double perovskite NaMgLaTeO6, Nb_{Te} defect, site fraction 1/4 | r2SCAN | reflectance at 589 nm: 9.005 % | refractive index at 589 nm: 1.857 | extinction coefficient at 589 nm: 0.027 | refractive index at 193 nm: 1.982 | extinction coefficient at 193 nm: 0.590
α-WO3 in P4/nmm | r2SCAN (remark: doubtful: two programs disagree under PBEsol) | reflectance at 589 nm: 25.57 % | refractive index at 589 nm: 3.038 | extinction coefficient at 589 nm: 0.150 | extinction coefficient at 193 nm: 1.112; vs experimental value: WO3 (P21/c): refractive index = 2.5 (single crystal, 298 K, mean of principal indices, modified Chaulnes method)
Cr2CoGe in F-43m | PBEsol (remark: doubtful) | reflectance at 589 nm: 65.59 % | refractive index at 589 nm: 4.843 | extinction coefficient at 589 nm: 4.707 | refractive index at 193 nm: 1.440 | extinction coefficient at 193 nm: 2.051
Ta3Ru in P4/mmm | mBEEF | reflectance at 589 nm: 56.57 % | refractive index at 589 nm: 3.464 | extinction coefficient at 589 nm: 3.461 | refractive index at 193 nm: 1.551 | extinction coefficient at 193 nm: 3.096
Ag2Au3Sn in C2 | mTASK | reflectance at 589 nm: 75.30 % | refractive index at 589 nm: 1.722 | extinction coefficient at 589 nm: 4.526 | refractive index at 193 nm: 1.278 | extinction coefficient at 193 nm: 1.562
spinel NiRh2S4 | OFR2 | reflectance at 589 nm: 47.87 % | refractive index at 589 nm: 3.938 | extinction coefficient at 589 nm: 2.415 | refractive index at 193 nm: 1.688 | extinction coefficient at 193 nm: 1.620
Ir2SnPb7 in Cm | r2SCAN | reflectance at 589 nm: 62.99 % | refractive index at 589 nm: 3.014 | extinction coefficient at 589 nm: 4.057 | refractive index at 193 nm: 0.782 | extinction coefficient at 193 nm: 2.122
Zn4Ag3 in I4/mmm | PBEsol (remark: doubtful: it relaxed to a cell whose proportions differ from the given one's by over 8%) | reflectance at 589 nm: 61.15 % | refractive index at 589 nm: 1.875 | extinction coefficient at 589 nm: 3.323 | refractive index at 193 nm: 0.855 | extinction coefficient at 193 nm: 1.370
Zr2CuAuIn2 in P-4m2 | PBEsol | reflectance at 589 nm: 52.80 % | refractive index at 589 nm: 4.217 | extinction coefficient at 589 nm: 2.919 | extinction coefficient at 193 nm: 2.408
MoWTl2O8 in Immm | rMS-RPBEl | reflectance at 589 nm: 13.75 % | refractive index at 589 nm: 2.080 | extinction coefficient at 589 nm: 0.399 | refractive index at 193 nm: 1.554 | extinction coefficient at 193 nm: 0.977
IrSn2Pb2 in Pnc2 | LAK | reflectance at 589 nm: 58.52 % | refractive index at 193 nm: 0.815 | extinction coefficient at 193 nm: 2.137
PtAuB2 in F222 | PBEsol (remark: doubtful: two programs disagree under PBEsol) | reflectance at 589 nm: 39.85 % | refractive index at 193 nm: 1.631
Ga3InAs3Sb in Cm | r2SCAN | reflectance at 589 nm: 41.10 % | refractive index at 589 nm: 4.354 | refractive index at 193 nm: 1.136 | extinction coefficient at 193 nm: 2.571
AlIn3Cu2 in Fmm2 | r2SCAN | reflectance at 589 nm: 78.54 % | refractive index at 589 nm: 2.552 | extinction coefficient at 589 nm: 5.912 | refractive index at 193 nm: 0.437 | extinction coefficient at 193 nm: 2.036
Sr4SnS5 in I4/m | LDA (remark: doubtful) | reflectance at 589 nm: 14.36 % | refractive index at 589 nm: 2.220 | extinction coefficient at 589 nm: 0.023
Pd5Pt7Al4 in Amm2 | PBEsol | reflectance at 589 nm: 60.48 % | refractive index at 589 nm: 3.539 | extinction coefficient at 193 nm: 1.677
YCu4Al2 in I4/mmm | PBEsol | reflectance at 589 nm: 51.74 % | refractive index at 589 nm: 3.143 | extinction coefficient at 589 nm: 2.981 | refractive index at 193 nm: 1.120 | extinction coefficient at 193 nm: 1.962
Cs2NiBrCl5 in I4mm, I_{Cl} defect (site 1 of 2), 20% I substitution | PBEsol (remark: doubtful) | reflectance at 589 nm: 14.19 % | refractive index at 589 nm: 1.763 | extinction coefficient at 589 nm: 0.764
Hf2In4Ga in P4/mbm | PBEsol | reflectance at 589 nm: 55.10 % | refractive index at 589 nm: 3.521 | extinction coefficient at 589 nm: 3.306 | refractive index at 193 nm: 0.856 | extinction coefficient at 193 nm: 2.530
TaNb3SeS11 in Pm | rev-vdW-DF2 | reflectance at 589 nm: 45.70 % | refractive index at 589 nm: 4.322 | extinction coefficient at 589 nm: 1.874 | refractive index at 193 nm: 1.498 | extinction coefficient at 193 nm: 2.240
PtCo3Al4 in Im-3m | PBEsol | reflectance at 589 nm: 40.01 % | refractive index at 589 nm: 2.582 | extinction coefficient at 589 nm: 2.094 | refractive index at 193 nm: 2.328 | extinction coefficient at 193 nm: 2.307
Sc2NiPtCu2Sn2 in P-4m2 | r2SCAN (remark: doubtful) | reflectance at 589 nm: 56.09 % | refractive index at 589 nm: 2.824
2H-SiC in P63mc, S_{C} defect, site fraction 1/18 | HLE16 | reflectance at 589 nm: 10.47 % | refractive index at 589 nm: 1.935 | extinction coefficient at 589 nm: 0.177 | extinction coefficient at 193 nm: 1.782
Hf2TiIr2PdZnIn2 in Amm2 | r2SCAN | reflectance at 589 nm: 55.19 % | refractive index at 589 nm: 3.558 | extinction coefficient at 589 nm: 3.315 | refractive index at 193 nm: 1.544 | extinction coefficient at 193 nm: 2.209
Sr2TaNbO6 in Fm-3m | r²SCAN+rVV10 | reflectance at 589 nm: 39.20 % | refractive index at 589 nm: 0.391 | extinction coefficient at 589 nm: 0.799 | refractive index at 193 nm: 2.512 | extinction coefficient at 193 nm: 0.826
Ni2AuIn in Fm-3m | v2-sregTM | reflectance at 589 nm: 46.70 % | refractive index at 589 nm: 2.222 | extinction coefficient at 589 nm: 2.509 | refractive index at 193 nm: 1.354 | extinction coefficient at 193 nm: 2.030
Cs2CuAuCl6 in I4/mmm | HSE06 (remark: doubtful: two programs disagree under PBEsol) | reflectance at 589 nm: 26.95 % | extinction coefficient at 589 nm: 1.352
Sc2Pt4Zn3 in C2/m | rSCAN | reflectance at 589 nm: 55.77 % | refractive index at 589 nm: 3.022 | extinction coefficient at 589 nm: 3.340 | refractive index at 193 nm: 1.569 | extinction coefficient at 193 nm: 2.171
Cd3HgS4 in Pm-3m | r²SCAN+rVV10 | reflectance at 589 nm: 27.59 % | refractive index at 589 nm: 3.208 | refractive index at 193 nm: 1.487 | extinction coefficient at 193 nm: 1.859
ScHf2B6 in P-31m, W substituting for Hf, 1 in 12 | OFR2 (remark: doubtful) | reflectance at 589 nm: 48.18 % | extinction coefficient at 589 nm: 2.485
Ti3Nb3Pt2 in R32 | r2SCAN | reflectance at 589 nm: 69.60 % | refractive index at 589 nm: 3.362 | extinction coefficient at 589 nm: 5.021 | refractive index at 193 nm: 1.412 | extinction coefficient at 193 nm: 2.565
RuPt7Al8 in Pm-3m | LAK (remark: doubtful) | reflectance at 589 nm: 49.49 % | refractive index at 589 nm: 1.732 | extinction coefficient at 589 nm: 2.501